rock salt YAs (No. 225) was studied in BLYP, where its Poisson's ratio (Hill average) equals 0.217, its longitudinal speed of sound in a polycrystal equals 5.086 km/s, its transverse speed of sound in a polycrystal equals 3.058 km/s and its elastic Debye temperature equals 340.4 K.

ZrV3N4 (No. 221) was studied in r2SCAN, where its Poisson's ratio (Hill average) equals 0.258, its longitudinal speed of sound in a polycrystal equals 9.077 km/s, its transverse speed of sound in a polycrystal equals 5.182 km/s and its elastic Debye temperature equals 805.4 K.

Within r2SCAN, PtAs2 (Pa-3) is found to have a Poisson's ratio (Hill average) of 0.231, a longitudinal speed of sound in a polycrystal of 5.178 km/s, a transverse speed of sound in a polycrystal of 3.062 km/s and an elastic Debye temperature of 384.8 K. In the lab, it shows a Debye temperature of 325 K (approximate).

hawleyite (CdS) was studied in LDA, where its Poisson's ratio (Hill average) equals 0.370, its longitudinal speed of sound in a polycrystal equals 4.247 km/s, its transverse speed of sound in a polycrystal equals 1.927 km/s and its elastic Debye temperature equals 223.0 K. Experiment gives CdS (P63mc) a Debye temperature of 219 K. Experiment gives CdS (hexagonal, P63mc) a Poisson's ratio of 0.38 (polycrystal, 293 K). Experiment gives CdS (hexagonal, point group 6mm, P63mc) a transverse speed of sound of 1800 m/s, or 1.8 km/s (single crystal, shear mode). Experiment gives CdS (wurtzite, P63mc) a longitudinal speed of sound of 4.24 km/s.